DFT results

compound; symmetry; system; method; remark; result
Pt5Cu2Ga; Pbam; (100) surface, 8.1 Å film; GGA-PBEsol; -; electronic density of states near the Fermi level (within about 0.2 eV) 0.878 states/eV per atom
CaLaPd2As2(11-20); P-3m1; 4.3 Å film; GGA-PBEsol; -; electronic density of states near the Fermi level (within about 0.2 eV) 1.188 states/eV per atom
Co2Se3 (cobalt(III) selenide); -; film with its surfaces parallel to the (0001) planes, about 10 Å thick; r²SCAN; doubtful: the cells may differ in a second way, such as a distortion that only some of them made, so their differences needn't come from the stated change; electronic density of states near the Fermi level (within about 0.2 eV) 0.512 states/eV per atom
MnRuSe2; P-4m2; two-dimensional structure, 4 layers; DFT-LDA; -; "electronic density of states near the Fermi level (within about 0.2 eV) 0.566 states/eV per atom; spin polarisation near the Fermi level -6.92 %; maximum local spin moment 2.675 Bohr magnetons"
Ta2Si (ditantalum silicide); I4/mcm; (100) facet, 15.3 Å film; r²SCAN; -; electronic density of states near the Fermi level (within about 0.2 eV) 0.688 states/eV per atom
Sc2RhGeSi; C2/m; -; vdW-DF3-opt1; -; electronic density of states near the Fermi level (within about 0.2 eV) 0.563 states/eV per atom
VRu2Zn(110); Fm-3m; 6.3 Å film; HSE; -; electronic density of states near the Fermi level (within about 0.2 eV) 0.443 states/eV per atom
Sb5Se5S2(100); C2/m; 13.1 Å film; HSEsol; -; electronic density of states near the Fermi level (within about 0.2 eV) 0.161 states/eV per atom
Fe5Co(11-20); P-3m1; 7.9 Å film; r²SCAN; -; "electronic density of states near the Fermi level (within about 0.2 eV) 0.750 states/eV per atom; spin polarisation near the Fermi level -60.69 %; maximum local spin moment 2.988 Bohr magnetons"
Y4PdZn2Al(10-10); R-3m; 5.7 Å film; GGA-PBEsol; -; electronic density of states near the Fermi level (within about 0.2 eV) 0.791 states/eV per atom
AuAg2(100); Immm; 10.0 Å film; PBEsol+D3; doubtful; electronic density of states near the Fermi level (within about 0.2 eV) 0.260 states/eV per atom
Sr4RhAg; -; (010) film, about 14 Å thick (on the ordered crystal's own axes), with La for the outermost Sr; HSE; -; electronic density of states near the Fermi level (within about 0.2 eV) 0.716 states/eV per atom
TiCoNi2Al2; Cmmm; (010) surface, 18.6 Å film; HSE; -; electronic density of states near the Fermi level (within about 0.2 eV) 0.281 states/eV per atom
Mg2LaZn2Sn2; -; film with its surfaces parallel to the (11-20) planes, about 9 Å thick (on the ordered crystal's own axes), with In for the outermost Mg; GGA-PBEsol; -; electronic density of states near the Fermi level (within about 0.2 eV) 0.336 states/eV per atom
ScAg8; I4/mmm; -; DFT-LDA; -; electronic density of states near the Fermi level (within about 0.2 eV) 0.465 states/eV per atom
Nb4Ni(010); Fmmm; 8.6 Å film; SOGGA; -; electronic density of states near the Fermi level (within about 0.2 eV) 1.138 states/eV per atom